DFT results

A surface Ru atom (bonded to 6 Al and 4 Ru, and to O of the adsorbate; 0.1 Å above the adsorbate-free surface's top heavy atom; one of 2 alike) beside reacted N2O (split into N2 (on Ru) and O (on Al and Ru)) on bare RuAl(110) (coverage 1.00 per nm²) was studied in r2SCAN+rVV10 (remark: other products may be lower), where its minimum Ru–Al bond length equals 2.55 Å, its max. Ru-Al bond distance equals 2.76 Å, its smallest bonded Ru–Ru distance equals 2.92 Å, its largest bond length d(Ru–Ru) equals 3.02 Å and its d(Ru–O_ads) equals 2.02 Å.